Computed values

Ta2Si3C5 [R3m, no. 160], neutral lithium interstitial defect (Li_{i}), relative to the pure elements, supercell of 40 atoms / GGA-PBEsol (remark: doubtful) / formation enthalpy: 0.17 eV
Cu2InAlO4 [C2/m, no. 12], neutral hydrogen interstitial defect (H_{i}), biaxially strained by -0.5% in the (001) plane (ordered-cell indices), supercell of 32 atoms, chemical potentials of the pure elements / MACE-MPA-0 (machine-learned potential) / formation enthalpy: 0.40 eV
CdMg2ZnO4 [Pm], neutral Mg vacancy (site 2 of 2), 32-atom cell, from the pure elements / r2SCAN meta-GGA / formation enthalpy: 9.18 eV
ordered Sn1.5Ge1.5N4 [P-6, no. 174], neutral hydrogen interstitial defect (H_{i}), relative to the pure elements, supercell of 28 atoms / PET-OMat-S (machine-learned potential) / formation enthalpy: 2.28 eV
demicheleite-(Cl) (bismuth sulfide chloride) [Pnma, no. 62], neutral sulfur-on-chlorine antisite defect (SCl), relative to the pure elements, supercell of 24 atoms / PBE+D3(BJ) / formation enthalpy: 2.26 eV
In6GaAlN8 [P3m1, no. 156], neutral vacancy on the nitrogen sublattice (VN) (site 1 of 4), relative to the pure elements, supercell of 32 atoms / GGA-PBEsol / formation enthalpy: 2.21 eV
L12 Pd3Au, neutral vacancy on the gold sublattice (VAu), supercell of 32 atoms, under gold-rich conditions / GGA-PBEsol (remark: doubtful: it includes the strain energy of another functional's geometry) / formation enthalpy: 1.98 eV
SnGeSSe3 [P3m1, no. 156], neutral vacancy on the selenium sublattice (VSe) (site 3 of 3), relative to the pure elements, supercell of 24 atoms / vdW-DF2 (remark: doubtful: it includes the strain energy of another functional's geometry) / formation enthalpy: 0.09 eV
Si3GeSn2 [Imm2, no. 44], neutral vacancy on the tin sublattice (VSn) (next to 2 Si and 2 Sn), relative to the pure elements, supercell of 30 atoms / SevenNet-0 (machine-learned potential) (remark: doubtful: it relaxed to a cell whose proportions differ from the given one's by over 8%) / formation enthalpy: 0.96 eV
FeCoB2 [Pmn2_1, no. 31], neutral vacancy on the cobalt sublattice (VCo), relative to the pure elements, supercell of 32 atoms / GGA-PBE / formation enthalpy: 1.65 eV
ordered Ge0.1Si0.9 [Cm, no. 8], neutral vacancy on the silicon sublattice (VSi) (site 9 of 9), supercell of 30 atoms, under silicon-rich conditions / GGA-PBEsol / formation enthalpy: 2.57 eV
ScZnInO4 [R3m, no. 160], neutral zinc-on-indium antisite defect (ZnIn), relative to the pure elements, supercell of 28 atoms / GGA-PBE (remark: doubtful: it includes the strain energy of another functional's geometry) / formation enthalpy: 2.29 eV
ordered InP0.5As0.5 [P3m1, no. 156], neutral vacancy on the indium sublattice (VIn) (next to 1 As and 3 P), relative to the pure elements, supercell of 36 atoms / PET-OMat-S+D3(BJ) (machine-learned potential) / formation enthalpy: 3.66 eV
rutile stannic oxide [P4_2/mnm, no. 136], neutral vacancy on the tin sublattice (VSn), supercell of 24 atoms, under oxygen-rich conditions / r2SCAN meta-GGA (remark: doubtful: it includes the strain energy of another functional's geometry) / formation enthalpy: 7.58 eV
cubic SrTiO3 [Pm-3m], neutral Sr vacancy, 40-atom cell, from the pure elements / GGA-PBE / formation enthalpy: 8.32 eV
ordered Si1.5Ge0.5C [P3m1, no. 156], neutral germanium-on-carbon antisite defect (GeC) (site 2 of 2), relative to the pure elements, supercell of 24 atoms / PET-OMat-S (machine-learned potential) / formation enthalpy: 1.04 eV